Relaxed structures from a DFT study of interstitial H near the interface of Si3N4 on the polar faces of GaN

They can include metastable forms and reference structures, such as a clean host or a free molecule. Learned potentials proposed many of the starting structures, and made any amorphous part.

A periodic cell (Ga75H22N146Si50, charge -1), relaxed in r2SCAN:
293
Lattice="11.4786 0 0 -0.4415 11.4701 0 -0.2932 -0.2245 23.9293" pbc="T T T"
H 7.233 10.309 0.018
N 10.163 1.24 0.44
N 0.033 6.635 0.544
N 9.184 4.411 0.683
N 1.686 0.439 0.832
N 6.994 1.972 0.79
N 3.839 2.723 0.836
N 0.763 3.574 0.832
N 6.134 4.989 0.761
N 2.167 8.864 0.823
N 10.539 9.642 0.775
N 4.302 11.101 0.78
N 3.058 5.784 0.856
N 8.304 7.362 0.921
N 5.264 8.087 0.886
N 7.417 10.412 1.005
Ga 8.739 2.505 1.246
Ga 10.135 7.846 1.342
Ga 9.232 10.979 1.308
Ga 6.528 0.281 1.444
Ga 0.404 1.685 1.354
Ga 5.693 3.179 1.402
Ga 10.951 4.881 1.415
Ga 4.752 6.268 1.408
Ga 1.785 7.036 1.36
Ga 0.841 10.19 1.38
Ga 3.372 0.909 1.45
Ga 2.583 4.094 1.459
Ga 7.847 5.567 1.456
Ga 3.916 9.347 1.485
Ga 6.998 8.622 1.552
N 0.356 1.744 3.329
N 8.796 2.507 3.261
N 10.967 4.835 3.333
N 1.692 7.094 3.343
N 10.105 7.851 3.302
N 9.219 10.941 3.287
N 6.531 0.2 3.394
N 3.472 0.951 3.399
N 5.653 3.263 3.361
N 2.569 4.006 3.399
N 7.874 5.553 3.373
N 4.813 6.321 3.375
N 3.908 9.369 3.403
N 0.814 10.127 3.353
N 7.001 8.617 3.454
Ga 1.68 0.453 3.987
Ga 10.091 1.239 3.987
Ga 7.011 1.998 3.955
Ga 3.898 2.737 4.023
Ga 0.803 3.511 3.994
Ga 9.21 4.269 3.976
Ga 6.099 5.033 4.014
Ga 3.022 5.81 3.979
Ga -0.052 6.606 4.009
Ga 8.35 7.339 4.011
Ga 2.121 8.866 4.018
Ga 10.529 9.651 3.971
Ga 7.455 10.432 4.002
Ga 5.227 8.088 4.05
Ga 4.343 11.161 4.054
N 10.092 1.221 5.946
N 7.005 1.984 5.92
N 0.808 3.508 5.944
N 9.213 4.273 5.922
N 3.017 5.805 5.938
N 8.341 7.346 5.947
N 10.526 9.649 5.927
N 7.452 10.416 5.949
N 1.685 0.457 5.955
N 3.896 2.741 5.969
N 6.109 5.032 5.951
N -0.067 6.584 5.95
N 5.223 8.098 5.979
N 2.129 8.876 5.963
N 4.342 11.159 5.994
Ga 6.559 0.207 6.604
Ga 3.443 0.964 6.622
Ga 0.376 1.731 6.626
Ga 8.761 2.488 6.579
Ga 5.67 3.239 6.584
Ga 2.573 4.023 6.6
Ga 10.979 4.789 6.583
Ga 7.881 5.552 6.554
Ga 4.778 6.304 6.592
Ga 1.709 7.086 6.593
Ga 10.102 7.878 6.597
Ga 7 8.627 6.572
Ga 3.893 9.37 6.615
Ga 0.806 10.15 6.621
Ga 9.213 10.911 6.613
N 8.756 2.487 8.521
N 5.661 3.223 8.525
N 10.994 4.788 8.523
N 7.873 5.559 8.483
N 4.778 6.294 8.529
N 1.714 7.087 8.529
N 10.11 7.901 8.537
N 6.992 8.627 8.506
N 3.892 9.353 8.55
N 6.548 0.19 8.562
N 3.442 0.961 8.572
N 0.383 1.725 8.593
N 2.573 4.016 8.554
N 0.816 10.143 8.585
N 9.209 10.905 8.567
Ga 9.207 4.291 9.109
Ga 6.109 5.011 9.128
Ga -0.058 6.594 9.142
Ga 8.331 7.353 9.108
Ga 10.079 1.224 9.206
Ga 6.995 1.978 9.193
Ga 3.892 2.745 9.217
Ga 0.826 3.514 9.248
Ga 3.009 5.799 9.202
Ga 5.238 8.08 9.152
Ga 2.133 8.855 9.228
Ga 7.441 10.386 9.205
Ga 4.317 11.137 9.184
Ga 1.701 0.437 9.285
Ga 10.543 9.676 9.287
N 9.202 4.324 11.011
N 8.343 7.366 11.005
N 10.056 1.24 11.14
N 6.097 4.97 11.055
N 2.999 5.798 11.141
N -0.061 6.623 11.053
N 5.257 8.042 11.081
N 4.278 11.088 11.115
N 6.997 1.962 11.156
N 3.885 2.746 11.167
N 0.817 3.525 11.239
N 2.15 8.825 11.181
N 7.426 10.377 11.169
N 1.711 0.418 11.256
N 10.553 9.741 11.302
Ga 7.844 5.59 11.64
Ga 6.479 0.154 11.717
Ga 8.782 2.58 11.735
Ga 10.936 4.864 11.677
Ga 4.795 6.249 11.708
Ga 10.078 7.887 11.729
Ga 5.66 3.215 11.763
Ga 1.666 7.042 11.827
Ga 7.024 8.554 11.758
Ga 3.941 9.272 11.762
Ga 3.48 0.954 11.868
Ga 0.346 1.706 11.853
Ga 2.595 4.048 11.923
Ga 9.124 10.994 11.88
Ga 0.924 10.092 12.009
H 3.706 1.103 13.44
H 0.231 1.508 13.391
N 6.111 0.025 13.55
N 7.946 5.688 13.488
N 8.984 2.987 13.565
N 10.793 5.194 13.605
N 4.98 6.107 13.605
N 10.014 7.819 13.594
N 7.034 8.224 13.63
N 1.412 7.115 13.745
N 4.081 8.677 13.748
N 2.943 4.26 13.798
N 9.032 0.002 13.933
N 5.578 3.139 13.861
H -0.033 4.509 14.005
N 1.586 9.805 13.96
H 6.552 3.409 14.059
H 4.278 9.613 14.134
Si 9.108 4.672 14.162
Si 8.483 7.242 14.238
Si 5.537 7.598 14.199
Si -0.228 6.837 14.275
Si 4.549 4.649 14.351
H 0.444 2.654 14.459
Si 2.401 8.319 14.478
H 9.32 10.966 14.482
Si 5.63 1.352 14.588
Si 6.971 11.191 14.618
Si 8.849 1.755 14.716
H 9.295 6.172 15.062
N 0.547 3.384 15.168
N 7.271 1.389 15.29
Si 2.167 3.904 15.269
Si 0.921 10.583 15.257
N 1.541 0.795 15.503
N 10.702 10.62 15.694
N 9.1 4.165 15.808
N 4.665 0.477 15.909
N 10.119 1.793 15.916
N 3.369 2.747 15.856
N 5.728 7.652 15.918
N 8.516 8.036 15.88
N 6.563 10.206 15.926
N -0.311 6.869 16.048
N 4.714 4.838 16.085
Si 10.601 3.426 16.18
N 2.831 8.037 16.174
Si -0.078 0.783 16.277
Si 3.031 1.181 16.278
H 8.943 4.933 16.448
N 1.958 5.252 16.4
Si 7.057 8.639 16.434
Si 9.82 7.625 16.896
Si 4.404 7.931 16.9
N 1.326 10.036 16.908
Si 5.27 10.88 16.92
Si 4.543 3.351 16.982
H 6.433 2.078 17.067
Si 0.51 5.774 17.148
Si 3.454 5.404 17.197
Si -0.326 10.194 17.316
N 4.264 9.581 17.54
N 11.066 4.226 17.601
Si 2.535 9.16 17.609
N 5.705 2.375 17.724
H 6.818 6.064 17.834
N 2.606 1.359 17.93
N -0.115 0.315 18.014
N 10.351 8.921 17.98
N 9.407 6.456 18.081
N 4.076 6.703 18.106
N 6.867 0.135 18.181
N 3.506 4.014 18.204
N 7.08 8.792 18.16
H 2.059 0.618 18.341
H 8.774 2.136 18.599
N 0.624 6.738 18.611
Si 7.938 6.011 18.786
Si 2.677 2.741 18.932
Si 7.381 10.373 18.888
Si 10.065 3.897 19.04
N 9.651 2.211 19.112
Si 5.93 1.285 19.151
N 8.357 4.44 19.328
N 2.116 8.853 19.35
Si 10.375 0.691 19.411
Si 10.572 6.521 19.368
N 8.99 10.681 19.515
Si 6.508 8.141 19.714
Si 10.128 9.306 19.662
Si 4.284 6.286 19.826
N 4.987 -0.053 19.957
N 1.299 3.035 19.959
Si 1.615 7.271 19.955
N 3.807 2.316 20.133
N 10.924 4.981 20.078
N 5.436 4.913 20.175
N 7.505 6.875 20.245
N 2.579 5.867 20.288
N 9.912 7.776 20.331
N 4.903 7.934 20.279
N 6.647 9.767 20.327
N 6.404 2.486 20.371
Si 7.118 4.053 20.429
N 2.15 0.325 20.511
Si 1.123 4.661 20.606
N -0.018 9.893 20.635
Si 1.726 10.069 20.592
Si 3.782 0.753 20.795
Si 4.9 3.378 20.756
Si 4.791 9.746 20.807
Si 1.136 1.607 21.049
N 10.995 0.949 21.134
H -0.373 10.711 21.144
Si 8.699 7.38 21.47
H 0.179 8.242 21.54
N 0.716 7.375 21.581
N 3.147 9.884 21.685
Si 7.268 10.102 21.921
N 8.369 0.294 22.15
N 7.368 4.312 22.172
N 0.775 4.835 22.32
N 8.212 8.753 22.328
N 4.522 3.646 22.416
N 9.549 6.033 22.368
N 5.538 10.157 22.413
H 7.57 0.831 22.509
N 4.083 0.948 22.474
Si 9.809 1.268 22.493
N 1.68 2.309 22.535
N 10.123 3.042 22.521
H 5.501 6.132 22.567
Si -0.159 6.244 22.649
Si 8.972 4.404 22.835
Si 5.792 4.732 22.939
Si 3.432 2.415 23.043
Si 0.384 3.359 23.039
Si 4.056 10.836 22.959
H 1.931 8.636 23.73
H 10.173 9.4 23.683
H 7.958 7.292 23.839
H 5.009 7.917 23.795

A periodic cell (Ga75H22N146Si50, charge -1), relaxed in r2SCAN:
293
Lattice="11.4786 0 0 -0.4415 11.4701 0 -0.2932 -0.2245 23.9293" pbc="T T T"
H 7.253 10.303 0.013
N 10.154 1.233 0.436
N 0.024 6.63 0.543
N 9.175 4.406 0.679
N 1.681 0.434 0.836
N 6.987 1.968 0.79
N 3.829 2.716 0.831
N 0.754 3.568 0.831
N 6.126 4.983 0.756
N 2.163 8.859 0.824
N 10.535 9.638 0.776
N 4.297 11.092 0.776
N 3.052 5.78 0.857
N 8.299 7.359 0.92
N 5.26 8.082 0.885
N 7.415 10.407 1.004
Ga 8.733 2.501 1.243
Ga 10.129 7.843 1.343
Ga 9.229 10.976 1.31
Ga 6.524 0.275 1.437
Ga 3.368 0.904 1.448
Ga 0.397 1.681 1.352
Ga 5.684 3.174 1.398
Ga 10.943 4.877 1.413
Ga 4.748 6.264 1.406
Ga 1.778 7.032 1.359
Ga 0.838 10.185 1.381
Ga 2.577 4.089 1.457
Ga 7.839 5.564 1.452
Ga 3.913 9.341 1.487
Ga 6.994 8.619 1.552
N 0.357 1.747 3.33
N 8.795 2.511 3.26
N 10.966 4.839 3.332
N 1.693 7.096 3.345
N 10.105 7.853 3.303
N 9.22 10.944 3.289
N 6.532 0.202 3.39
N 3.474 0.953 3.397
N 5.652 3.266 3.359
N 2.571 4.009 3.399
N 7.873 5.556 3.372
N 4.814 6.323 3.376
N 3.909 9.369 3.405
N 0.816 10.128 3.354
N 7.001 8.619 3.455
Ga 1.684 0.456 3.984
Ga 10.091 1.244 3.985
Ga 7.011 2.002 3.952
Ga 3.901 2.74 4.025
Ga 0.803 3.517 3.991
Ga 9.209 4.274 3.976
Ga 6.1 5.035 4.016
Ga 3.024 5.813 3.98
Ga -0.052 6.609 4.011
Ga 8.35 7.342 4.011
Ga 2.123 8.868 4.02
Ga 10.531 9.653 3.971
Ga 7.455 10.434 4.001
Ga 5.228 8.089 4.055
Ga 4.345 11.163 4.052
N 10.097 1.234 5.945
N 7.009 1.996 5.919
N 0.815 3.523 5.943
N 9.218 4.287 5.923
N 3.026 5.814 5.942
N 8.346 7.354 5.949
N 10.533 9.657 5.926
N 7.457 10.423 5.949
N 1.696 0.465 5.953
N 3.907 2.749 5.973
N 6.117 5.041 5.955
N -0.062 6.594 5.955
N 5.229 8.105 5.986
N 2.137 8.884 5.966
N 4.348 11.167 5.991
Ga 6.564 0.218 6.6
Ga 3.456 0.971 6.628
Ga 0.388 1.742 6.613
Ga 8.764 2.504 6.578
Ga 5.679 3.251 6.594
Ga 2.583 4.032 6.6
Ga 10.984 4.799 6.586
Ga 7.886 5.564 6.562
Ga 4.789 6.309 6.602
Ga 1.718 7.095 6.594
Ga 10.106 7.889 6.6
Ga 7.007 8.635 6.577
Ga 3.901 9.383 6.62
Ga 0.813 10.159 6.619
Ga 9.22 10.921 6.605
N 8.762 2.515 8.522
N 5.678 3.244 8.54
N 11.002 4.806 8.532
N 7.884 5.581 8.494
N 4.798 6.299 8.545
N 1.727 7.102 8.533
N 10.114 7.92 8.544
N 7.002 8.64 8.513
N 6.558 0.206 8.552
N 3.465 0.971 8.58
N 0.408 1.744 8.574
N 2.591 4.029 8.554
N 3.905 9.373 8.556
N 0.826 10.157 8.583
N 9.223 10.924 8.557
Ga 9.212 4.316 9.121
Ga -0.049 6.619 9.138
Ga 8.339 7.371 9.125
Ga 10.1 1.25 9.17
Ga 7.002 1.983 9.201
Ga 3.911 2.758 9.227
Ga 0.844 3.529 9.236
Ga 6.137 5.023 9.163
Ga 3.023 5.812 9.203
Ga 5.244 8.094 9.151
Ga 2.146 8.874 9.229
Ga 7.452 10.412 9.195
Ga 4.344 11.153 9.211
Ga 1.719 0.453 9.277
Ga 10.553 9.698 9.288
N 9.208 4.366 11.037
N 8.348 7.395 11.036
N 10.09 1.287 11.086
N 6.151 4.986 11.109
N 3.015 5.815 11.143
N -0.054 6.66 11.054
N 5.256 8.053 11.082
N 7.449 10.402 11.141
N 4.322 11.105 11.148
N 1.73 0.439 11.243
N 7.012 1.963 11.159
N 3.912 2.763 11.175
N 0.843 3.552 11.226
N 2.163 8.848 11.182
N 10.563 9.767 11.306
Ga 10.968 4.888 11.647
Ga 8.792 2.583 11.684
Ga 7.878 5.64 11.716
Ga 4.81 6.255 11.713
Ga 10.092 7.927 11.735
Ga 7.005 8.611 11.721
Ga 6.528 0.151 11.813
Ga 0.367 1.729 11.829
Ga 5.687 3.21 11.798
Ga 1.682 7.065 11.815
Ga 3.951 9.294 11.774
Ga 3.501 0.964 11.88
Ga 2.62 4.061 11.923
Ga 9.133 11.059 11.86
Ga 0.938 10.121 12.004
H 3.683 1.059 13.44
H 0.239 1.55 13.366
N 8.944 2.989 13.528
N 6.29 -0.024 13.643
N 10.796 5.223 13.574
N 8.085 5.792 13.629
N 5.022 6.081 13.602
N 9.989 7.84 13.632
N 6.97 8.265 13.6
N 1.398 7.134 13.735
N 9.118 0.109 13.762
N 2.968 4.273 13.794
N 4.068 8.669 13.758
N 5.606 3.114 13.884
H -0.011 4.559 13.996
N 1.587 9.819 13.954
H 6.575 3.384 14.096
Si 9.154 4.594 14.074
Si 8.391 7.433 14.153
Si 5.491 7.587 14.215
H 4.31 9.593 14.158
Si -0.225 6.854 14.26
H 9.436 11.116 14.29
H 0.456 2.68 14.432
Si 4.576 4.624 14.363
Si 2.387 8.337 14.479
Si 5.749 1.267 14.63
Si 8.874 1.725 14.662
Si 7.199 11.12 14.895
N 0.559 3.428 15.123
Si 2.18 3.915 15.257
Si 0.923 10.6 15.252
N 7.342 1.407 15.38
N 1.531 0.81 15.496
N 10.705 10.634 15.642
N 9.22 4.343 15.738
N 4.641 0.467 15.91
N 10.134 1.853 15.866
N 3.351 2.753 15.857
N 5.661 7.541 15.936
N 8.428 7.873 15.86
N 6.263 10.033 15.869
H 8.34 10.886 15.887
N -0.405 6.798 16.012
N 4.708 4.821 16.098
Si -0.103 0.792 16.249
Si 10.628 3.467 16.151
N 2.776 8.027 16.17
Si 3.023 1.187 16.265
H 9.059 5.126 16.356
N 1.946 5.258 16.395
Si 6.96 8.564 16.444
Si 9.772 7.592 16.889
Si 4.34 7.901 16.908
N 1.283 10.026 16.907
Si 5.159 10.802 16.907
Si 4.534 3.329 16.984
H 6.424 2.052 17.061
Si 0.491 5.756 17.144
Si 3.438 5.374 17.206
Si -0.382 10.189 17.267
N 11.071 4.207 17.604
Si 2.469 9.13 17.623
N 4.183 9.53 17.599
N 5.695 2.352 17.721
H 6.783 6.031 17.844
N 2.591 1.341 17.923
N 10.291 8.911 17.933
N -0.168 0.303 17.979
N 6.813 0.07 18.146
N 9.375 6.43 18.079
N 4.026 6.679 18.116
N 3.487 3.988 18.207
N 7.075 8.734 18.157
H 2.046 0.591 18.32
H 8.776 2.123 18.535
N 0.59 6.736 18.59
Si 7.907 5.982 18.791
Si 2.652 2.718 18.931
Si 7.35 10.338 18.856
Si 10.049 3.876 19.034
Si 5.918 1.244 19.128
N 9.624 2.194 19.096
N 8.339 4.415 19.326
Si 10.342 0.672 19.39
Si 10.545 6.503 19.359
N 2.065 8.827 19.359
N 8.957 10.661 19.497
Si 10.094 9.292 19.634
Si 6.485 8.109 19.72
Si 4.254 6.261 19.828
N 4.962 -0.069 19.954
N 1.266 3.016 19.952
Si 1.58 7.25 19.954
N 3.765 2.302 20.148
N 10.903 4.968 20.07
N 5.413 4.888 20.17
N 2.541 5.843 20.286
N 7.483 6.846 20.253
N 9.885 7.762 20.309
N 4.879 7.906 20.283
N 6.622 9.743 20.31
N 6.378 2.454 20.359
Si 7.101 4.017 20.424
N 2.123 0.306 20.509
Si 1.101 4.64 20.605
N -0.056 9.881 20.614
Si 1.691 10.051 20.593
Si 4.879 3.352 20.749
Si 3.756 0.734 20.793
Si 4.765 9.728 20.795
Si 1.11 1.591 21.042
N 10.965 0.936 21.119
H -0.417 10.701 21.116
Si 8.681 7.366 21.463
H 0.142 8.226 21.526
N 0.683 7.362 21.573
N 3.121 9.867 21.68
Si 7.246 10.086 21.905
N 8.348 0.278 22.146
N 7.354 4.285 22.166
N 0.753 4.822 22.318
N 8.193 8.74 22.317
N 4.511 3.627 22.414
N 9.532 6.022 22.364
N 5.517 10.139 22.401
H 7.549 0.815 22.503
N 4.06 0.93 22.473
Si 9.79 1.253 22.483
N 1.657 2.293 22.53
N 10.106 3.028 22.517
H 5.492 6.115 22.557
Si -0.179 6.231 22.648
Si 8.957 4.39 22.829
Si 5.78 4.715 22.932
Si 3.415 2.4 23.037
Si 0.366 3.345 23.037
Si 4.039 10.82 22.953
H 1.928 8.633 23.731
H 10.172 9.398 23.684
H 7.953 7.291 23.839
H 5.006 7.915 23.795

A periodic cell (Ga75H22N146Si50, charge -1), relaxed in r2SCAN:
293
Lattice="11.4786 0 0 -0.4415 11.4701 0 -0.2932 -0.2245 23.9293" pbc="T T T"
H 7.236 10.306 0.026
N 10.163 1.241 0.453
N 0.036 6.632 0.548
N 9.183 4.407 0.691
N 1.687 0.438 0.847
N 6.997 1.969 0.804
N 3.843 2.721 0.841
N 0.766 3.572 0.84
N 6.137 4.987 0.766
N 2.168 8.861 0.83
N 10.539 9.64 0.781
N 4.305 11.096 0.786
N 3.06 5.781 0.871
N 8.305 7.36 0.928
N 5.266 8.084 0.894
N 7.418 10.408 1.014
Ga 8.743 2.504 1.251
Ga 10.137 7.842 1.342
Ga 9.233 10.979 1.311
Ga 6.529 0.277 1.45
Ga 0.403 1.686 1.359
Ga 5.694 3.178 1.404
Ga 10.952 4.88 1.416
Ga 4.756 6.265 1.411
Ga 1.783 7.033 1.363
Ga 0.841 10.186 1.382
Ga 3.376 0.908 1.451
Ga 2.585 4.089 1.464
Ga 7.849 5.565 1.46
Ga 3.917 9.343 1.49
Ga 7.001 8.619 1.557
N 0.355 1.743 3.339
N 8.795 2.506 3.273
N 10.966 4.834 3.34
N 10.104 7.848 3.309
N 9.219 10.939 3.296
N 6.532 0.198 3.403
N 3.473 0.95 3.404
N 5.653 3.262 3.368
N 2.569 4.003 3.408
N 7.874 5.552 3.382
N 4.815 6.319 3.384
N 1.691 7.091 3.352
N 3.907 9.365 3.411
N 0.813 10.124 3.359
N 7 8.614 3.463
Ga 1.68 0.451 3.986
Ga 10.09 1.237 3.991
Ga 7.011 1.998 3.959
Ga 3.9 2.735 4.027
Ga 0.801 3.511 3.997
Ga 9.21 4.268 3.982
Ga 6.101 5.031 4.019
Ga 3.023 5.808 3.981
Ga -0.054 6.603 4.015
Ga 8.35 7.337 4.016
Ga 2.119 8.863 4.021
Ga 10.528 9.648 3.974
Ga 7.455 10.429 4.007
Ga 5.227 8.085 4.057
Ga 4.342 11.159 4.056
N 7.002 1.985 5.93
N 9.21 4.272 5.933
N 3.017 5.803 5.945
N 10.523 9.645 5.934
N 1.683 0.454 5.96
N 10.088 1.219 5.955
N 3.898 2.74 5.977
N 0.805 3.508 5.953
N 6.109 5.03 5.96
N -0.071 6.581 5.961
N 8.338 7.343 5.957
N 5.222 8.094 5.991
N 2.125 8.874 5.969
N 7.45 10.412 5.959
N 4.338 11.158 5.998
Ga 6.555 0.206 6.602
Ga 3.441 0.963 6.624
Ga 0.374 1.728 6.625
Ga 8.758 2.488 6.586
Ga 5.669 3.241 6.594
Ga 2.573 4.021 6.6
Ga 10.975 4.786 6.591
Ga 7.879 5.551 6.564
Ga 4.779 6.298 6.601
Ga 1.708 7.083 6.595
Ga 10.098 7.876 6.603
Ga 6.999 8.623 6.58
Ga 3.889 9.369 6.614
Ga 0.802 10.148 6.623
Ga 9.211 10.908 6.615
N 8.752 2.487 8.535
N 5.66 3.231 8.542
N 10.986 4.784 8.54
N 7.871 5.56 8.498
N 4.78 6.284 8.545
N 1.711 7.084 8.534
N 10.101 7.9 8.549
N 6.989 8.623 8.521
N 6.54 0.188 8.561
N 3.438 0.961 8.577
N 0.38 1.722 8.594
N 2.572 4.014 8.556
N 3.883 9.353 8.551
N 0.805 10.141 8.592
N 9.207 10.902 8.573
Ga 9.196 4.292 9.125
Ga -0.062 6.596 9.141
Ga 8.327 7.349 9.126
Ga 5.225 8.078 9.146
Ga 10.079 1.22 9.203
Ga 6.985 1.973 9.192
Ga 3.89 2.745 9.223
Ga 0.829 3.507 9.242
Ga 6.12 5.012 9.161
Ga 3.006 5.795 9.204
Ga 2.124 8.855 9.227
Ga 7.436 10.392 9.2
Ga 4.311 11.136 9.184
Ga 1.697 0.435 9.286
Ga 10.535 9.671 9.3
N 9.185 4.325 11.04
N 8.334 7.367 11.034
N 10.054 1.232 11.14
N 6.128 4.977 11.107
N 2.996 5.794 11.146
N -0.068 6.624 11.054
N 5.232 8.042 11.077
N 4.269 11.087 11.117
N 6.983 1.953 11.154
N 3.888 2.748 11.173
N 0.826 3.516 11.231
N 2.133 8.828 11.178
N 7.42 10.387 11.164
N 1.702 0.417 11.257
N 10.538 9.727 11.328
Ga 10.95 4.851 11.641
Ga 6.467 0.149 11.728
Ga 8.764 2.555 11.705
Ga 7.862 5.612 11.717
Ga 4.788 6.246 11.713
Ga 6.988 8.575 11.712
Ga 5.659 3.208 11.782
Ga 1.664 7.045 11.821
Ga 10.08 7.876 11.757
Ga 3.917 9.276 11.76
Ga 3.471 0.953 11.872
Ga 0.345 1.704 11.855
Ga 2.599 4.045 11.936
Ga 9.116 10.992 11.895
Ga 0.913 10.095 12.023
H 3.692 1.091 13.442
H 0.212 1.524 13.393
N 6.11 0.005 13.56
N 8.924 2.935 13.553
N 10.784 5.15 13.553
N 8.055 5.746 13.621
N 4.997 6.101 13.605
N 9.984 7.751 13.641
N 6.965 8.262 13.59
N 1.392 7.119 13.733
N 4.029 8.685 13.744
N 2.96 4.257 13.807
N 9.028 -0.012 13.939
N 5.589 3.125 13.868
H -0.033 4.482 13.982
N 1.525 9.824 13.957
H 6.564 3.379 14.075
Si 9.134 4.557 14.082
H 4.237 9.618 14.134
Si 8.377 7.386 14.175
Si 5.471 7.613 14.203
Si -0.216 6.763 14.279
Si 4.566 4.642 14.367
H 0.452 2.663 14.482
Si 2.343 8.342 14.488
H 9.348 10.991 14.512
Si 5.63 1.329 14.607
Si 6.968 11.157 14.633
Si 8.845 1.707 14.726
N 0.557 3.411 15.17
Si 0.86 10.643 15.242
N 7.271 1.359 15.307
Si 2.189 3.894 15.285
N 1.548 0.838 15.519
N 10.633 10.794 15.639
N 9.18 4.346 15.755
N 4.675 0.457 15.915
N 10.091 1.877 15.922
N 3.401 2.736 15.859
N 5.646 7.664 15.909
N 8.417 7.769 15.87
H 10.647 8.709 15.891
N 6.592 10.152 15.935
N -0.384 6.539 15.984
N 4.745 4.827 16.096
Si 10.598 3.494 16.182
N 2.767 8.056 16.176
Si -0.083 0.876 16.323
Si 3.045 1.177 16.294
H 9.077 5.186 16.316
N 1.995 5.221 16.426
Si 7.035 8.548 16.451
Si 9.957 7.709 16.773
Si 4.337 7.947 16.91
N 1.226 10.037 16.87
Si 5.279 10.85 16.931
Si 4.573 3.337 16.989
H 6.45 2.042 17.066
Si 3.483 5.382 17.217
Si 0.517 5.683 17.163
Si -0.458 10.158 17.222
N 4.208 9.595 17.534
N 11.088 4.159 17.647
Si 2.453 9.193 17.59
N 5.728 2.353 17.723
H 6.838 6.076 17.824
N 2.607 1.352 17.943
N -0.166 0.318 18.003
N 9.447 6.499 18.033
N 4.067 6.704 18.108
N 10.299 8.952 18.074
N 6.87 0.11 18.182
N 3.544 3.993 18.217
N 7.066 8.77 18.161
H 2.014 0.629 18.326
N 0.638 6.737 18.572
H 8.748 2.155 18.669
Si 7.99 6.043 18.739
Si 2.692 2.734 18.948
Si 7.39 10.354 18.895
Si 10.065 3.897 19.07
Si 5.948 1.277 19.159
N 9.629 2.218 19.174
N 8.368 4.465 19.313
Si 10.572 6.549 19.329
N 2.075 8.871 19.343
Si 10.362 0.694 19.422
N 8.973 10.695 19.571
Si 6.511 8.12 19.723
Si 10.13 9.326 19.731
Si 4.279 6.287 19.831
Si 1.608 7.271 19.936
N 5.002 -0.052 19.969
N 1.312 3.038 19.97
N 3.817 2.31 20.149
N 10.935 5.009 20.075
N 5.435 4.919 20.182
N 7.525 6.867 20.233
N 2.577 5.866 20.28
N 4.901 7.927 20.285
N 6.647 9.75 20.331
N 6.42 2.503 20.361
Si 7.123 4.087 20.413
N 9.936 7.77 20.359
N 2.153 0.327 20.514
Si 1.124 4.668 20.607
Si 1.713 10.072 20.61
N -0.022 9.896 20.731
Si 3.787 0.744 20.802
Si 4.915 3.375 20.76
Si 4.797 9.741 20.811
N 11 0.955 21.148
Si 1.141 1.609 21.055
H -0.361 10.726 21.229
Si 8.71 7.368 21.47
N 0.738 7.37 21.587
H 0.205 8.241 21.557
N 3.152 9.885 21.685
Si 7.275 10.092 21.923
N 8.371 0.285 22.173
N 7.371 4.322 22.17
N 0.781 4.83 22.325
N 8.213 8.739 22.334
N 4.533 3.641 22.423
N 9.554 6.025 22.38
N 5.543 10.148 22.42
N 4.086 0.942 22.484
Si 9.812 1.267 22.495
N 1.685 2.305 22.546
N 10.125 3.041 22.533
H 7.578 0.813 22.556
H 5.495 6.133 22.578
Si -0.154 6.241 22.64
Si 8.974 4.403 22.838
Si 5.798 4.733 22.94
Si 3.437 2.413 23.044
Si 0.387 3.356 23.043
Si 4.061 10.83 22.962
H 1.931 8.63 23.737
H 10.174 9.397 23.688
H 7.959 7.292 23.845
H 5.013 7.915 23.804
